crystal & case & method & remark & ΔE$_{ads}$ (negative means binding) [eV] \\
\hline
H$_2$S adsorbed on silicon (100)-(2×1) terminated with one F per dimer atom & not dissociated, surface concentration 0.85E14 cm-2 & RPBE-D3//r2SCAN+rVV10 & not checked against measurements & -0.24 \\
NH$_3$ adsorbed on amorphous SiO$_2$ (OSiMe3: 2.1 nm⁻², OH: 2.1 nm⁻²) & not dissociated, surface concentration 0.69E14 cm-2 & RPBE-D3//r2SCAN+rVV10 & not checked against measurements; distant slab atoms move, so it may depend on the cell's size; one small patch, and a learned potential made the glass; the surface is metastable, as it has a lower form & -0.60 \\
AlCl3* on rutile SnO2(110) fluorinated with 4.7 on-top and 4.7 bridging F per nm² & coverage 0.78 per nm², intact & rev-vdW-DF2//r2SCAN+rVV10 & not checked against measurements; the gap nearly closes, so it's sensitive to the cell and method; depends on the slab's thickness; counts from the monomer, though the vapour can be largely dimers; at best metastable, as a reacted form is lower in r2SCAN+rVV10 & -1.12 \\
hydroxylated monoclinic ZrO$_2$($\bar{1}$11) (4.5 bridging OH per nm²) with adsorbed SiH$_2$I$_2$ & not dissociated, surface concentration 0.75E14 cm-2 & RPBE-D3//r2SCAN+rVV10 & not checked against measurements; at best metastable, as a reacted form is lower in r2SCAN+rVV10; a bond of the surface opens & -1.57 \\